BaAl₂HfO₆ (R32) by PBE => softest optical mode frequency at q = 0 (negative if unstable) -233.8 cm⁻¹, one-third of the trace of the high-frequency dielectric tensor 4.650, static refractive index n(0) averaged over directions 2.156, n_e − n_o 0.018